First-principles data

* bulk In2O3 (Ia-3), etch reaction 1/2 In2O3(s) + 3 CH3OH(g) → In(OCH3)3(g) + 1.5 H2O(g): r²SCAN+rVV10 overall reaction energy per atom removed 2.87 eV
* a free-standing (111) film of 5 cation layers cut from cubic (Fm-3m) ZrO2, at -1.5% biaxial strain, bare, held to its symmetry: r²SCAN+rVV10 (remark: this method missed its lab check; keeps its phase only while its symmetry is held) change from the bulk in the spacing between cation layers 1 and 2 (counted from the surface, mean of both faces) -1.5 %, change from the bulk in the spacing between cation layers 2 and 3 (counted from the surface, mean of both faces) 0.3 %
* F on O's site in amorphous InGaZnO4 of low density (4.75 g/cm³), at an O site originally bonded to Ga at 1.83 Å, Zn at 2.00 Å, In at 2.06 Å, Fermi level at the conduction band minimum, against ½F2 and ½O2: HSE06 (remark: a learned potential made the glass; not checked against measurements; one site in one model; includes a lasting rearrangement of the glass) formation energy (charge -1) -0.10 eV
* α-cristobalite SiO₂ (101) with silanol number αOH = 4.9 nm⁻² (single silanols), surface O atom (bonded to H and Si, and to P of the adsorbate; donating an H bond to O; level with the adsorbate-free surface's top heavy atom) beside intact adsorbed PF5, adsorption density 0.61 nm⁻²: PBEsol ΔSCF on r²SCAN+rVV10 geometries (remark: its lab check passed, but had no case like this; at best metastable, as a reacted form is lower) core-level O 1s binding energy (from the vacuum level of the adsorbate-free surface, calibrated to one measured line) 539.75 eV, core-level O 1s binding-energy shift (relative to the substrate's own line) 1.81 eV
* amorphous Ga2O3, O atom (bonded to 3 Ga; 2.73 Å from the defect) at interstitial H (charge -1; as H on metal; nearest metals Ga at 1.6 Å, Ga at 2.2 Å, Ga at 2.5 Å, Ga at 2.6 Å and Ga at 3.2 Å): r²SCAN (remark: not checked against measurements; a learned potential made the glass; usually not the lowest form at this charge; includes a lasting rearrangement of the glass; without the cell's charged background, about 0.2 eV higher per unit of positive charge; with the core hole its sign may differ) initial-state O 1s binding-energy shift (relative to its element's mean in the defect-free film) -0.15 eV, initial-state O 1s binding-energy shift (relative to the same atom without the defect) -0.06 eV
* a free-standing (112) film of 8 cation layers cut from tetragonal (P42/nmc) HfO2, indexed on a 3.6 × 3.6 × 5.2 Å cell, 1×2 cell, bare: r²SCAN+rVV10 (remark: not checked against measurements; it may have no barrier to the lower form; only metastable) surface stress along the cell's 5.04 Å edge (positive if tensile) -4.36 N/m, surface stress perpendicular to the cell's 5.04 Å edge (positive if tensile) 3.62 N/m, magnitude of the shear surface stress along the cell's 5.04 Å edge 0.52 N/m
* otherwise H-covered Si(001)-2×1, band of the rock of CH3 bonded to Ge (2 modes per cell) at the reacting site after the step SiH3CH3(g) → SiH3* + CH3* (at neighbouring atoms of two dimers in one row (bare Ge and bare Ge)), 2.4 nm² cell: rev-vdW-DF2 (remark: not checked against measurements; the product may have lower forms) infrared intensity (per cell, field normal to the surface) 0.5 km/mol
* amorphous 5:1:6 indium-gallium-zinc oxide, O atom (bonded to 1 In, 1 Ga and 1 Zn at 1.79 to 2.07 Å), pristine structure from quench run 3: r²SCAN (remark: such values missed their lab check; a learned potential made the glass) quadrupole coupling C_Q of ¹⁷O 5.76 MHz, field-gradient asymmetry η 0.46
* disordered RuO₂/Ru(0001) with 3.8 OH nm⁻², a stand-in for ruthenium's native oxide, reaction O-H* + Ru(tmm)(CO)3 → O-Ru(CO)3(tmm·H)* (Ru(tmm)(CO)3 = tricarbonyl(trimethylenemethane)ruthenium) at a full inhibitor layer of (dimethylamino)trimethylsilane (bound by SiMe3(NMe2) + H* → SiC3H9* + C2H7N; 2.5 per nm²), 10 Pa gas pressure, 1.57 nm² cell: transition-state theory on optB88-vdW//r²SCAN+rVV10 (remark: not checked against measurements; a surface atom is drawn up, over an unknown barrier; from a constrained structure, not a true saddle; its electronic state is in doubt; one patch of a glass that a learned potential made; the true top may be higher; with estimated vibrations) log10 of the rate constant of the reaction from the adsorbed state in s⁻¹ (250 °C) -8.5
* amorphous oxide of In and Ga in the atomic ratio 3:1, In atom (neighbours O at 2.05, 2.12, 2.13, 2.14 and 2.20 Å; nearest metal In at 3.12 Å; 2.82 Å from the defect) at an O vacancy (charge +1; the missing O was bonded to 3 In; nearest metals In at 2.1 Å, In at 2.3 Å, In at 2.4 Å, In at 2.8 Å and Ga at 3.7 Å): r²SCAN (remark: not checked against measurements; a learned potential made the glass; it may ionize in a larger cell; this method's Ga and In couplings were 30 to 70% too small in two measured radicals; the isotropic part lacks core polarization; this form is never the stable one in HSE06) isotropic ¹¹⁵In hyperfine coupling 168 MHz, principal ¹¹⁵In hyperfine value (smallest in size) 165 MHz, principal ¹¹⁵In hyperfine value (middle in size) 166 MHz, principal ¹¹⁵In hyperfine value (largest in size) 173 MHz
* amorphous 4:2:3 indium-gallium-zinc oxide, Zn atom (bonded to 3 O; to 4 O without the defect; 2.56 Å from the defect) at an O vacancy holding two H (charge +2; as one H on metal and a hydroxyl; the missing O was bonded to 3 In and 1 Zn; nearest metals In at 2.0 Å, Zn at 2.1 Å, In at 2.3 Å, In at 2.7 Å and Ga at 3.1 Å): r²SCAN (remark: not checked against measurements; a learned potential made the glass; without the cell's charged background, about 0.2 eV higher per unit of positive charge; with the core hole its sign may differ) initial-state Zn 1s binding-energy shift (relative to its element's mean in the defect-free film) 0.90 eV, initial-state Zn 1s binding-energy shift (relative to the same atom without the defect) 1.03 eV
* product complex for the gas-phase ligand-exchange reaction Ir(CH₂CHCH₂)(CO)₃ + BH₃ → IrH(CO)₃ + BH₂CH₂CHCH₂, total electron spin 0: PBE0-D3(BJ)//ωB97X-D3(BJ) (remark: not checked against measurements) enthalpy at 298 K relative to the separated reactants -101.9 kJ/mol
* Ag (Fm3̄m, no. 225), slip by 1/6[11-2] on (111), εzz = +3% (z ∥ plane normal), enthalpy at the corresponding fixed σzz: r²SCAN slip vector length 1.676 Å
* bare Ru(0001), reaction [C2H2N3]H* + Hf(NMe2)4 → [C2H2N3]Hf(NMe2)3* + HNMe2 (Hf(NMe2)4 = tetrakis(dimethylamido)hafnium) at a full inhibitor layer of 1,2,4-triazole (bound by triazole → C2H3N3*; 3.8 per nm²), less one molecule per cell,, 1.57 nm² cell: rev-vdW-DF2//r²SCAN+rVV10 (remark: not checked against measurements; the top may be a constrained point on the way into the layer) transition-state energy (relative to the separated reactants) -0.60 eV
* HfF₄ (amorphous), reaction Hf* + F* + H2(g) → HfH* + HF(g) at a top Hf atom (originally bonded to 6 F), 1.39 nm² slab cell: rev-vdW-DF2//r²SCAN+rVV10 (remark: not checked against measurements; one site of one small amorphous model) reaction energy of the ligand's uptake 2.27 eV
* aqueous-phase scission of the germanium–tin bond in Ge(OH)₃-SnH₃ (a molecular model for GeSn) by the F⁻ ion, 3 additional explicit H₂O, etchant at 1 mol L⁻¹, associative reaction path: PBE0-D3(BJ)/SMD//B3LYP-D4 (remark: this method missed its lab check) Gibbs energy barrier at 25 °C (largest rise from the reactants or any minimum reached first) 109.4 kJ/mol, log10 of the Eyring rate per bond in s⁻¹ (25 °C, 1 mol/L of etchant) -6.4
* antipolar orthorhombic (Pbca) HfO2 with Ce on 37.5% of the cation sites, stress-free, one quasi-random Hf20Ce12O64 cell: r²SCAN+rVV10 mean Bader charge of Ce 2.41 e, mean Bader charge of Hf 2.73 e, mean Bader charge of O -1.30 e
* one O atom filling a monovacancy 2.3 Å beneath the Pd(111) surface, O displaced from the lattice site after relaxation: BEEF-vdW on rescaled rev-vdW-DF2 geometries (remark: the same calculation in rev-vdW-DF2 missed its lab check on pure metals) substitution energy (O taken from gaseous H2O minus H2, Pd returned to solid Pd) 3.12 eV, segregation energy (from the like site 4.5 Å deep, negative if this site is favored) -0.19 eV
* β-Si₃N₄(0001) with NH₂ and NH coverages of 6.0 and 6.0 nm⁻², band of the Si-N stretch of NH2 bonded to Si (mixed with the motion of the slab's own bonds; one mode per cell) at the reacting site after the step N-MoF5* + NH3 → N-MoF4(NH2)* + HF (earlier: MoF6 binds at N-H and loses F as HF; one surface proton had also moved), 1.5 nm² per periodic cell: rev-vdW-DF2 (remark: not checked against measurements; the product may have lower forms; less sure, as it couples to atoms that were held) infrared intensity (per cell, field normal to the surface) 15 km/mol
* the gas-phase dissociative electron attachment e⁻ + GeClI3 → GeI3 + Cl⁻: B2GP-PLYP-D3(BJ)//ωB97X-D3(BJ) (remark: not checked against measurements) thermochemical threshold energy at 0 K -0.04 eV
* process e⁻ + NSi₂H₆ → SiH₃N + SiH₃⁻ (dissociative attachment, gas phase), parent molecule: disilylaminyl radical: ωB97M-V//ωB97X-D3(BJ) (remark: not checked against measurements) thermochemical threshold energy at 0 K 2.63 eV
* atomic H adsorbed on Si-terminated tetragonal MoSi2(112) precovered with 9.7 H per nm², slab cell with a surface area of 1.24 nm²: rev-vdW-DF2 (remark: the surface itself rearranges) shortest bond from adsorbate H to surface Si 1.56 Å
* Mn substituting for one Mo atom 2.3 Å beneath the stepped Mo(321) surface: BEEF-vdW on rescaled rev-vdW-DF2 geometries (remark: the same calculation in rev-vdW-DF2 missed its lab check on pure metals; reference state: its moment differs between functionals, so its structure may too) segregation energy (from the like site 4.0 Å deep, negative if this site is favored) -0.03 eV
* near-interfacial V_O defect containing 2 added F atoms, a-SiO₂ on a-InGaZnO₄, 3.1 Å deep in a-InGaZnO₄, measured from interface 2: r²SCAN (remark: one site in one model; a lower structure may be missing; not checked against measurements) passivation reaction energy (negative if exothermic) exchanging atoms with F2 molecules (Fermi level at mid-gap of amorphous InGaZnO4) -6.64 eV, passivation reaction energy (negative if exothermic) from 2 HF, releasing H2 (Fermi level at mid-gap of amorphous InGaZnO4) -1.01 eV
* cubic Laves phase Au₂Bi, cell and coordinates from the r²SCAN meta-GGA: LAK + Boltzmann transport with a constant mean free path (remark: not checked against measurements) transverse orbital magnetoresistance Δρ/ρ (averaged over three axes, with field times mean free path at 100 T nm) 2.5 %, transverse orbital magnetoresistance Δρ/ρ (averaged over three axes, with field times mean free path at 1000 T nm) 72 %, longitudinal orbital magnetoresistance Δρ/ρ (averaged over three axes, with field times mean free path at 100 T nm) 1.1 %, longitudinal orbital magnetoresistance Δρ/ρ (averaged over three axes, with field times mean free path at 1000 T nm) 11 %
* Ta(110) with 25% of its top-layer atoms replaced by Zr: r²SCAN+rVV10 (remark: the slab's magnetism may be an artefact; the added element's arrangement is assumed) d-band centre of top-layer Ta relative to the Fermi level 1.26 eV, d-band centre of top-layer Zr relative to the Fermi level 1.73 eV
* N1 Zr1 (Fm3̄m, no. 225), interstitial Ni (Niᵢ) diffusion: r²SCAN Bader charge of Ni (at the transition state) -0.09 e, magnetic moment of Ni (at the transition state) 0.0 μB, relaxation volume (at the transition state) 16.7 Å³, shortest Ni-N distance (at the transition state) 1.83 Å, shortest Ni-Zr distance (at the transition state) 2.14 Å
* CuAu-type NbIr: RPBE (remark: not checked against measurements; the phonons aren't converged; the lattice has imaginary phonons at 295 K in one or more functionals) product ρλ of resistivity and mean free path (constant mean free path, along a) 5.78 ×10⁻¹⁶ Ω m², product ρλ of resistivity and mean free path (constant mean free path, along c) 6.32 ×10⁻¹⁶ Ω m², product ρλ of resistivity and mean free path (constant mean free path, averaged over directions) 5.95 ×10⁻¹⁶ Ω m²
* Sc-substituted m-phase HfO₂ (P21/c) with a Sc cation fraction of 6.25% and a compensating O-vacancy fraction of 1.56%, unstressed, disorder represented by a single Hf₃₀Sc₂O₆₃ quasirandom cell: r²SCAN mean static permittivity (at fixed strain) 17.4, lowest principal static permittivity (at fixed strain) 14.7, middle principal static permittivity (at fixed strain) 18.1, highest principal static permittivity (at fixed strain) 19.5
* reaction H2* → 2 H* on Si-terminated ZrSi2(021) (axes c < a < b): rev-vdW-DF2 (remark: this method missed its lab check) activation barrier from the adsorbed reactant 0.32 eV, energy of the transition state relative to the gas-phase reactant 0.18 eV
* Cu (Fm3̄m, no. 225), Pt on Cu's site at the 1/2⟨110⟩ edge dislocation, Burgers vector b = 1/2⟨110⟩, ξ = ⟨112⟩, glide on (111), linear defect density of 1 per 8.7 Å: r²SCAN on PBEsol geometries (remark: this method missed its lab check) binding energy to the dislocation (positive if they attract) 0.15 eV
* gas-phase ion-pair dissociation e⁻ + C₂F₅CH₂OH → CF₃CFCH₂OH⁺ (rearranged) + F⁻ + e⁻, parent molecule: 2,2,3,3,3-pentafluoro-1-propanol: B2GP-PLYP-D3(BJ)//ωB97X-D3(BJ) (remark: not checked against measurements) thermochemical threshold energy at 0 K 9.93 eV